Computed values

crystal & symmetry & system & method & remark & result & lab value \\
\hline
ZrGe2SiO8 & C2/m & Bi_Zr, 1 in 4 & MACE-MPA-0+D3(BJ) (machine-learned potential) & - & ΔE_sub 7.40 eV & - \\
tantalum carbide TaC & - & slab model of the (001) surface, about 13 Å thick & DFT-PBEsol & - & E_vac − E_F 3.76 eV & - \\
PtPdTe4 & P21/c & (001) surface, 6.6 Å film & DFT (r2SCAN) & doubtful: it includes the strain energy of another functional's geometry & surface energy per unit area 0.15 J/m² & - \\
SiGe2N4 & Imma & - & LDA (VWN) & - & calculated energy gap 2.27 eV & - \\
hexagonal perovskite CsMgCl3(11-20) surface & - & 11.2 Å film & DFT-PBE & - & ionization energy 6.77 eV & - \\
Co2Au2In3Al3 & Pm & - & DFT-PBE & - & length of lattice vector a 5.386 Å; lattice constant b 4.332 Å; unit-cell edge length c 7.732 Å; density 8.628 g/cm^3; average distance from each atom to its closest neighbor 2.564 Å; conventional unit cell angle β 90.63 ° & - \\
Bi-Pd compound BiPd & P6_3/mmc & (11-20) slab, 4.3 Å film & WC & - & calculated energy gap 0.00 eV & bulk BiPd (orthorhombic, Cmc21): band gap = 0 eV (a metal, no gap) \\
silver sulfide Ag2S & Cmcm & - & PBE+D3(BJ) & - & calculated direct band gap 0.920 eV & Ag2S (P21/c): band gap = 0.92 eV \\
BaAlSiH(11-20) surface & P3m1 & 4.3 Å film & DFT-PBEsol & - & film thickness (nucleus to nucleus) 4.664 Å; shortest interatomic distance d_min 1.682 Å & - \\
PdCo2 & P-3m1 & (10-10) surface, 11.4 Å film & LDA (VWN) & doubtful: it includes the strain energy of another functional's geometry & surface energy per unit area 2.37 J/m² & - \\
AlB5N6 & Cm & nanosheet, 1 layer & HSE06@PBE & doubtful & electron affinity 1.73 eV & - \\
In6Ga6S6TeSe5 & P31m & - & DFT (LDA) & - & calculated energy gap 0.35 eV & - \\